Formula; Case; Method; Remark; κ_lat(300 K) at a defect concentration of 1×10¹⁷ cm⁻³ [W m-1 K-1]; Lattice thermal conductivity (LTC) with 1 × 10^18 defects/cm^3 at T = 300 K [W m-1 K-1]; Lattice heat conductivity for 1 × 10¹⁹ defects per cubic centimeter at 300 K [W m-1 K-1]; κph (T = 300 K, N_def = 1 × 10²⁰ cm⁻³) [W m-1 K-1]; Phononic thermal conductivity at 300 K with 1 × 10²¹ defects per cubic centimetre [W m-1 K-1]
3C-SiC; point defect As_Si, charge +1, no free-carrier scattering; PBEsol (partly with r2SCAN force constants) + T-matrix and Boltzmann transport; "the same calculation in r2SCAN missed its lab check on dopants that give free carriers; the defect's scattering is probably a little low; may not be converged in the phonon mesh"; 482; 473; 410; 247; 105